First-principles data

Compound, Case, Theory, ⟨S**2⟩ at r = 1.3 Å, ⟨S**2⟩ at r = 1.4 Å, ⟨S**2⟩ at r = 1.5 Å, ⟨S**2⟩ at r = 1.6 Å, ⟨S**2⟩ at r = 1.8 Å, ⟨S**2⟩ at r = 2 Å
neutral Ti atom interacting with a neutral Ba atom in vacuum, "spin-polarized (unrestricted), lowest state found", scalar-relativistic r²SCAN, 6.02, 6.01, 6.01, 6.02, 6.04, 6.05